Calculated properties

At the r²SCAN level, Sc3SbPO (No. 11) shows a real permittivity ε′ at 633 nm of 9.6 and an imaginary dielectric function ε2(633 nm) of 7.4.

At the r²SCAN level, Y3Mg3CuAuAl (No. 174) shows a real permittivity ε′ at 633 nm of -9.3 and an imaginary dielectric function ε2(633 nm) of 19.

At the r²SCAN level, WMo3Cr4 (No. 47) shows a real permittivity ε′ at 633 nm of 5.7 and an imaginary dielectric function ε2(633 nm) of 35.

At the r²SCAN level, Co4Al3Si (P4/mmm) shows a real permittivity ε′ at 633 nm of 3.4 and an imaginary dielectric function ε2(633 nm) of 13.

At the r²SCAN level, HoAu4 (No. 87) shows a real permittivity ε′ at 633 nm of -6.2 and an imaginary dielectric function ε2(633 nm) of 20.

At the r²SCAN level, Ca2Cu2Si (No. 15) shows a real permittivity ε′ at 633 nm of -5.3 and an imaginary dielectric function ε2(633 nm) of 18.

At the r²SCAN level, MgGa2Sn2 (No. 127) shows a real permittivity ε′ at 633 nm of -37 and an imaginary dielectric function ε2(633 nm) of 30.

According to r²SCAN, Mg3Rh3Ga (No. 65) has a real permittivity ε′ at 633 nm of -2.7 and an imaginary dielectric function ε2(633 nm) of 17.